We ran RPBE on r2SCAN geometries on vacancy-assisted Nb migration in AuAl$_2$ [No. 225] (substitutional on the Al site, paired with V_Al) (remark: not checked against measurements; activation energies built on it missed their lab check) and found that its migration barrier in all three dimensions is 1.54 eV and its E$_{saddle}$,max (solute hops) − E$_{min}$ (solute–vacancy pair) is 1.54 eV. When diffusion of interstitial Ru in NiSi$_2$ [No. 225] is calculated with optB86b-vdW on r2SCAN geometries (remark: not checked against measurements), the migration barrier in all three dimensions is 3.50 eV and the formation energy of the highest transition state for Ru migration, referenced to bulk Ru is 3.82 eV. We ran PBEsol on Mg migration by the interstitial mechanism in zinc-blende AlAs [F-43m] (path: the lowest for long-range travel, charge +2) (remark: not checked against measurements) and found that its diffusion barrier is 0.97 eV, its activation volume for migration (positive when the barrier increases with pressure) is 2.8 Å³, its rate of change of the diffusion barrier with equibiaxial tensile strain in the (001) plane is -12 meV/%, its (∂E$_m$/∂ε)_min over orientations, uniaxial stress along [110], tension positive is -23 meV/% and its max. dE_m/dε over orientations (uniaxial stress ∥ [110], tensile ε > 0) is 10 meV/%. We ran RPBE on diffusion of the pair of substitutional Ag and a vacancy on Al sites along the Σ3 (112)[1-10] symmetric tilt grain boundary in CsCl-type IrAl (remark: not checked against measurements; a path might leave an antisite behind) and found that its energy barrier to migration along [11-1] is 3.17 eV, its excess migration barrier over bulk for the easiest direction is -0.23 eV and its migration barrier in the easiest direction minus the bulk's, plus the segregation energy is -0.54 eV.